First-principles data

With DFT-r2SCAN, we obtain for orthorhombic ordered Hf0.5Zr0.5O2 (space group #65) ((100) in-plane biaxial strain of +0.5%) a maximum first-shell bond length around hafnium of 2.097 Å and a lattice strain perpendicular to the (100) planes of -0.202 %.
Calculations on C49 HfGe2 ((001) in-plane biaxial strain of +1.5%) with DFT-r2SCAN yield a maximum first-shell bond length around hafnium of 3.181 Å and a lattice strain perpendicular to the (001) planes of -1.016 %.